compound & symmetry & case & method & result \\
\hline
tetragonal CaO8SrW2 & I-4, No. 82 & - & GGA-PBE & hole conductivity effective mass (directional harmonic mean) 2.467 m_0; E_mix (ref. CaWO4 and SrWO4, both I41/a) 7.373 meV/atom \\
tetragonal strontium carbide & - & - & GGA-PBEsol & hole conductivity effective mass (directional harmonic mean) 2.666 m_0; elastic stiffness c11 89.39 GPa; elastic stiffness c12 32.32 GPa; elastic stiffness c13 15.06 GPa; elastic stiffness c33 193.9 GPa \\
lithium niobite (LiNbO2) & - & 16 GPa & r²SCAN & hole conductivity effective mass (directional harmonic mean) 0.583 m_0 \\
tetragonal B2NP & I-42d, No. 122 & (110) biaxial strain, ε = +1% & vdW-DF-C09 & hole conductivity effective mass (directional harmonic mean) 0.638 m_0 \\